- α-cristobalite SiO2(101) with 4.9 single silanols per nm², band of the antisymmetric deformation of CH3 bonded to Si (6 modes per cell) at the reacting site before the step O-SiMe3* + MgCp2 → O-Mg(C5H5)* + Si(C5H5)Me3 (earlier: SiMe3(NMe2) binds at O-H and loses NMe2 as HNMe2), 1.6 nm² cell: r²SCAN+rVV10 (remark: not checked against measurements) infrared intensity (per cell, field normal to the surface) 9.0 km/mol
- amorphous InGaZnO4 with 6.9 OH per nm², band of the Mo-O stretch of O bonded to Ga and Mo (mixed with the Ga-O stretch of O bonded to Ga and Mo; one mode per cell) at the reacting site after the step O-H* + MoO2Cl2 → O-MoO2Cl* + HCl, 1.2 nm² cell: DFT-PBEsol (remark: not checked against measurements; one small patch, and a learned potential made the glass; the product may have lower forms) infrared intensity (per cell, field normal to the surface) 3.2 km/mol